Crystal & Symmetry & Case & Functional & Remark & Average DOS within approximately ±0.4 eV of the Fermi level [states/eV per atom] \\
\hline
Sr2CuO3 & Immm, orthorhombic & La_Sr center, site fraction 1/10 & OFR2 & - & 0.174 \\
La2HfZrPt2 & C2/c, monoclinic & neutral Pt_Hf center, calculated in a cell of 24 atoms & PBEsol & - & 0.958 \\
Pt3S2Se2Te2 & Cm, monoclinic & - & rVV10 & doubtful: it relaxed to a cell whose proportions differ from the given one's by over 8% & 0.323 \\
Nb2MoRu4Ag & P4/mmm & Cu substituting for Ag, 1 in 4 & PBEsol & - & 0.747 \\